DFT results

crystal, symmetry, system, theory, density of states within about 0.4 eV of the Fermi energy [states/eV per atom]
Sc4AgCu2Al, R-3m, -, r²SCAN+SOC, 0.718
RhPt2Ga2, P-3m1, "neutral Ga on the Pt site (Ga(Pt)), supercell of 45 atoms", r²SCAN-L, 0.255
Zr3Rh2PdAl3, P-62m, -, HSE06, 0.371
Hf3TaS2Te3Se3, Pm, -, LDA, 0.383